{"compound": "NaSn₂As₃O₁₂", "space_group": "R3̄", "method": "r²SCAN+rVV10", "ΔE_f [eV/atom]": -1.64}
{"compound": "molybdenum phosphide (Mo₃P₅)", "space_group": "P6̄m2", "method": "r2SCAN", "theoretical density [g/cm³]": 5.79, "E_compound − E_competing phases [meV per atom]": 10, "atomization energy per atom [eV/atom]": 4.81, "total DOS at the Fermi energy [per eV per atom]": 0.13}